| crystal | space group | system | method | calculated largest gap near E_F [eV] | calculated HOMO-LUMO energy gap ΔE_HL [eV] | total magnetization of the cell [μB] | largest atomic spin magnetic moment [μB] |
|---|---|---|---|---|---|---|---|
| O9Te4 | R-3 | Te-site Zr (Zr_Te) (6-fold site), on 1 of 8 sublattice sites | DD-r²SCANH | 2.963 | 0.000 | 1.998 | 0.154 |